Computed values

trigonal Y$_2$Pd$_{12}$Sn$_7$ (space group P$\bar{3}$) by r2SCAN meta-GGA -> states at the Fermi level 0.32 per eV per atom
quadruple perovskite Al4Mn3YO12 by r2SCAN+U -> largest spin moment within a sphere 3.37 μB
MgCu4Au (space group F-43m), 197Au Mössbauer spectrum by r2SCAN meta-GGA -> quadrupole splitting (Au) 0.00 mm/s
CrIr4 (space group I4/m) by r2SCAN meta-GGA -> sizes of spin moments (with spin-orbit coupling, Cr) 2.49 μB